RPBE gives NO adsorbed on the clean Si-Co-Si-terminated CoSi2(111) surface (molecular adsorption, coverage 0.91 nm⁻²) (remark: not checked against measurements) an Ead (negative values indicate attraction to the surface) of -1.29 eV.

PBE0-D3(BJ)/SMD//B3LYP-D4 predicts that the aqueous cleavage of the Ga-P bond of Ga(OH)2(H2O)-PH2 (a cluster model of GaP) by HF (4 further explicit waters, etchant at 1 mol/L, a path on which the metal first binds the new group) (remark: this method missed its lab check; the metal has fewer neighbors than in many solids, so may react far more easily than its film; the metal may hold too few waters; ωB97M-V's barriers on metals are below measured ones) has a ΔG‡ at 25 °C (maximum rise in G from the reactants or any prior on- or off-path minimum) of 72.8 kJ/mol and a log10 of the reaction rate per bond in 1/s from the Eyring equation at 25 °C with 1 M etchant of 0.0.

HISS predicts that Se incorporated on the O sublattice in monoclinic HfO2 (oxygen site having 4 hafnium neighbours, mean distance 2.20 Å, excess of spin-up over spin-down worth 0 μB at charge +4 and 1 μB at charge +3, charge +3 relaxed to a metastable form) (remark: it has rearranged away from the named sites; one charge is never the lowest (negative U); an unsure charge correction; the host also self-traps holes; such values missed their lab check) has a vertical PL energy, valence band hole captured by the defect at q = +3 of 0.84 eV and a vertical photoionization energy for hole emission from charge state +4 of 5.38 eV.

ωB97M-V//ωB97X-D3(BJ) gives the gas-phase ion-pair formation e⁻ + AlMe(OH)2 → AlMe(OH)⁺ + OH⁻ + e⁻ (remark: not checked against measurements) a thermodynamic threshold energy at 0 K of 10.34 eV.

LAK on r²SCAN geometries gives an O atom (bonded to 3 In; 3.18 Å from the defect) at interstitial H (charge +1; as a hydroxyl; nearest metals In at 2.8 Å, In at 2.8 Å, Ga at 2.8 Å, In at 2.9 Å and Ga at 2.9 Å) in amorphous InGaZnO4 of low density (4.75 g/cm³) (remark: such values missed their lab check; a learned potential made the glass) a ¹⁷O quadrupole coupling constant (C_Q) of 4.96 MHz.

HSE06 ΔSCF on r²SCAN+rVV10 geometries gives a C atom (in C10H24MoN3; bonded to 3 H and N; one of 2 alike) of the adsorbed product of the step O-H* + Mo(NtBu)2(NMe2)2 → O-Mo(NtBu)2(NMe2)* + HNMe2 on α-cristobalite SiO2(101) with 4.9 single silanols per nm² (coverage 0.61 per nm²) (remark: its lab check passed, but had no case like this; the product may have lower forms) an EB(C 1s) (adsorbate-free surface E_vac = 0, calibrated to one experimental line) of 291.25 eV.

rev-vdW-DF2 predicts that ScCl3 adsorbed on Al/Sc-terminated Al3Sc(111) precovered with 10.3 H per nm² (1.16 nm² cell) (remark: this method missed its lab check on clean surfaces) has an adsorption energy, with more negative values meaning stronger binding of -2.43 eV and a change in adsorption energy relative to the clean surface (positive = weaker binding) of 0.55 eV.

r²SCAN+rVV10//rev-vdW-DF2 predicts that C2* on O-precovered Ru(0001), 7.9 O nm⁻² (surface cell area 1.02 nm²) (remark: the same calculation in rev-vdW-DF2 missed its lab check on clean surfaces; the layer rearranges into a higher form than its reference, and a lower one may exist) has a ΔEf [CH4(g)/H2(g) reference] of 4.52 eV and a change in adsorption energy relative to the clean surface (positive = weaker binding) of 1.38 eV.

r2SCAN gives a Ga atom (bonded to 5 O; 3.27 Å from the defect) at an O vacancy (charge +2; the missing O was bonded to 2 Ga and 1 Zn; nearest metals Zn at 2.1 Å, Ga at 2.7 Å, Ga at 2.9 Å, Ga at 3.3 Å and Ga at 3.3 Å) in amorphous indium gallium zinc oxide with an atomic ratio of In:Ga:Zn = 1:2:1 (remark: such values missed their lab check; a learned potential made the glass; includes a lasting rearrangement of the glass) a ⁷¹Ga C_Q of 10.9 MHz and a quadrupole asymmetry parameter η of 0.54.

HISS gives an O vacancy with added N near the interface of amorphous HfO2 on amorphous InGaZn4O7 (1.0 Å into the amorphous HfO2 from interface 1) (remark: one site in one model; the defect moves or rebonds away from this site; a lower structure may be missing; includes a wider rearrangement of the stack; not checked against measurements) an energy required to remove the N atom to a free neutral atom at fixed defect charge +2 of 1.37 eV.

r2SCAN predicts that an In atom (bonded to 5 O; 3.97 Å from the defect) at interstitial H (charge +1; as a hydroxyl; nearest metals In at 2.5 Å, In at 2.8 Å, In at 2.9 Å, In at 3.1 Å and In at 3.1 Å) in amorphous In-Ga-Zn oxide (In:Ga:Zn = 3:1:1) (remark: not checked against measurements; a learned potential made the glass; without the cell's charged background, about 0.2 eV higher per unit of positive charge; with the core hole its sign may differ) has an initial-state In 1s binding energy relative to the average for indium in the defect-free film of 0.21 eV and an initial-state In 1s core-level binding energy shift relative to the same atom in the defect-free structure of 0.01 eV.

r2SCAN predicts that the tetragonal P42/nmc phase of Hf0.5Zr0.5O2 with 1.56% of the O sublattice left vacant without charge compensation (Hf16Zr16O63 SQS supercell, one configuration, matched to the polar phase's (111) plane at -2% biaxial strain, own lowest-energy orientation) (remark: not checked against measurements; the tetragonal cell is distorted, and is tetragonal only on average) has an orientationally averaged ε∞ of 4.94.

r2SCAN gives B incorporated on the In sublattice in ZB InP (Td configuration in charge state 0) an average distance between the defect B and its 4 neighbouring P atoms in a supercell of 64 lattice sites sampled at a single k-point of 2.103 Å and a total magnetic moment (spin contribution) of 0 μ_B.

r2SCAN predicts that inverse perovskite Sc3InC (cell and coordinates from the r²SCAN meta-GGA) (remark: its Fermi surface is small, so slight doping could change this greatly) has a product of bulk resistivity and electron mean free path, ρ₀λ, for constant mean free path of 229 ×10⁻¹⁶ Ω m².

HSE06 gives (O2)_i in a-InZnO (In:Zn = 2:1) (site next to a void, relaxing at q = 0 to triplet O2 with no O–metal bonds) (remark: a learned potential made the glass; not checked against measurements, and a related check on crystals missed; one site in one model) a (0/2-) CTL below the CBM of 0.13 eV, a (0/-) CTL below the CBM of 0.59 eV and a (-/2-) CTL below the CBM of -0.34 eV.

PBE0-D3(BJ)/SMD//B3LYP-D4 gives aqueous Si–Br bond breaking by H2O with HF as promoter in SiH(SiH3)2–Br (cluster model for Si following halogen-based etching) (with 3 extra explicit water molecules and 1 M etchant, via an associative route) (remark: this method missed its lab check; the change with temperature is unreliable; rough, as its top isn't a saddle) a log10 of the reaction rate per bond in 1/s from the Eyring equation at 80 °C with 1 M etchant of 6.3.

ωB97M-V//ωB97X-D3(BJ) gives the gas-phase dissociation Rh(CO)(CNMe) → Rh(CO) + CNMe (CNMe: methyl isocyanide) (remark: not checked against measurements) a bond dissociation energy at 0 K of 1.66 eV.

HSE06 gives C on Si's site next to a vacancy of Si in 4H-SiC in P63mc (4H polytype, charge -1, spin 3/2, on the hexagonal site of Si and the quasi-cubic site of Si, about Cs symmetry, nucleus: C with 1 C at 1.57 Å and 2 Si at 1.88 to 1.89 Å, with the most spin) a smallest-magnitude principal component of the carbon-13 HFC tensor of 19.2 MHz, a ¹³C hyperfine principal value A2 (intermediate in magnitude) of 20.2 MHz, a principal ¹³C hyperfine coupling constant of largest magnitude of 84.4 MHz and a core spin-polarisation contribution to the ¹³C Fermi contact term of -25.1 MHz.

transition-state theory on r²SCAN+rVV10 (no better than guessing on published processes) gives the initial uptake of HfCl4 after the inhibitor acetylacetone (enol) (100 Pa; a layer with a one-molecule gap in each cell wherever it stays) on bare Cu(111) surface against a hydroxylated ZrO2(-111) surface of the monoclinic phase, with 4.5 bridging OH per nm² (p_precursor = 10 Pa) (remark: this method missed its lab check on sticking probabilities; first steps on ideal surfaces, not a film's selectivity; this approach missed its lab check on selectivity; uptake on Cu(111) may be too high; uptake on ZrO2 may be too high) a log10 of the Cu(111)/ZrO2 uptake rate ratio at 150 °C of 0.0, a log10 of the Cu(111)/ZrO2 uptake rate ratio at 250 °C of 0.0 and a log10 of the Cu(111)/ZrO2 uptake rate ratio at 350 °C of 0.0.

LC-ωPBE-D3(BJ)/SMD//B3LYP-D4 predicts that the aqueous SiF3-OSi(OH)3 + NH3 reaction (Si–O cleavage, SiO2 cluster model) (with 3 extra explicit water molecules and 1 M etchant, via an associative route) (remark: this method missed its lab check; the change with temperature is unreliable) has a log10 of the reaction rate per bond in 1/s from the Eyring equation at 80 °C with 1 M etchant of 1.5.

ωB97M-V//ωB97X-D3(BJ) predicts that the gas-phase dissociative ionization e⁻ + AlCl2(NHtBu) → AlCl2⁺ + NHtBu + 2 e⁻ (remark: not checked against measurements) has a thermodynamic threshold energy at 0 K of 12.10 eV.

ωB97M-V//PBE0-D3(BJ) gives the gas-phase reaction Zn(NEt2)2 + H2O → Zn(NEt2)(OH) + HNEt2 (remark: not checked against measurements; the saddle lies below the separated products; the reactants first form a complex; the barrier from the reactants' complex may be much higher) an enthalpy of activation at 298 K (one step, relative to separated reactants) of -21.2 kJ/mol, an activation Gibbs energy ΔG‡ at 298 K and 1 bar for a single step, with separated reactants as the zero of energy of 24 kJ/mol, an activation Gibbs energy ΔG‡ at 500 K and 1 bar for a single step, with separated reactants as the zero of energy of 54 kJ/mol and an activation Gibbs energy ΔG‡ at 700 K and 1 bar for a single step, with separated reactants as the zero of energy of 83 kJ/mol.

r2SCAN gives wurtzite Al0.67Sc0.33N with La on 12.5% of the cation sites (stress-free, one quasi-random Al26Sc16La6N48 cell) (remark: the same calculation in r2SCAN+rVV10 missed its lab check) a thickness-mode electromechanical coupling coefficient kt² of 13.3 %.

RPBE ΔSCF on r²SCAN+rVV10 geometries predicts that a surface Ti atom (bonded to 5 N, and to O of the adsorbate; level with the adsorbate-free surface's top heavy atom) beside intact adsorbed N2O on bare TiN(100) surface (adsorbed at an areal density of 0.86/nm²) (remark: its lab check passed, but had no case like this; at best metastable, as a reacted form is lower) has a Ti 2p3/2 BE shift from the substrate signal of 0.34 eV.